First-principles data

[DFT-r2SCAN] Dy2SiTe [R-3m, rhombohedral]: dysprosium d-orbital projected density of states at the Fermi energy = 0.14 per eV per Dy atom